Task: estimate the GGA-PBE result for tetragonal KInIBr (P4/mmm, #123).
Answer: magnetization M 0.00 μB/atom

Q: What does r²SCAN give for rhombohedral TmLuS3 (R3, #146) (remark: 4f moments left out)?
A: The magnetization M is 0.00 μB/atom.